Calculated properties

Compound	Space group	System	Functional	Remark	Result
cubic cobalt monosilicide (CoSi)	P2$_{1}$3, No. 198	free-standing [100] NW (diameter 1.21 nm), 48 atoms/cell, cell formula Co$_{24}$Si$_{24}$, 300 K, I ∥ wire axis	RPBE on rescaled r2SCAN geometries	not checked against measurements; functionals differ widely on its moments; the k-mesh may miscount a channel	Sharvin conductance at a Fermi-level offset of -0.2 eV 3.19 G₀; Sharvin conductance at a Fermi-level offset of -0.1 eV 3.39 G₀; Sharvin conductance at a Fermi-level offset of +0.1 eV 2.72 G₀; Sharvin conductance at a Fermi-level offset of +0.2 eV 2.87 G₀
amorphous In-Zn-O with In:Zn = 1:1	-	O atom (bonded to 1 In and 3 Zn; 3.48 Å from the defect) at interstitial H (charge -1; as a hydroxyl; nearest metals Zn at 2.5 Å, Zn at 2.6 Å, Zn at 2.7 Å, In at 2.8 Å and Zn at 3.0 Å)	DFT-r2SCAN	not checked against measurements; a learned potential made the glass; it may ionize in a larger cell; metals trap two of the electrons, and in HSE06 such forms are almost never as stable as charge +1; includes a lasting rearrangement of the glass; without the cell's charged background, about 0.2 eV higher per unit of positive charge; with the core hole its sign may differ	initial-state O 1s core-level binding energy shift relative to the O average in the defect-free film -0.45 eV; initial-state O 1s core-level binding energy shift relative to the same atom in the defect-free structure -0.03 eV
amorphous InGaZnO4 of low density (5.53 g/cm³)	-	Zn atom (bonded to 4 O at 1.90 to 2.04 Å), defect-free, quenched sample 1	LAK on r2SCAN geometries	such values missed their lab check; a learned potential made the glass	⁶⁷Zn quadrupole coupling constant (C_Q) -20.0 MHz
amorphous SiO$_{2}$ with 4.1 OH/nm²	-	tetrakis(dimethylamido)titanium adsorbed on a full inhibitor layer of bis(dimethylamino)dimethylsilane (bound by SiMe2(NMe2)2 + H* → SiC4H12N* + C2H7N; 2.1 per nm²), A = 1.45 nm² per cell	transition-state theory on ωB97M-V//r2SCAN+rVV10	not checked against measurements; one patch of a glass that a learned potential made; the slab has a lower form; with estimated vibrations	log10 of the rate constant for non-dissociative desorption in s⁻¹ at 150 °C 10.7; log10 of the rate constant for non-dissociative desorption in s⁻¹ at 250 °C 12.3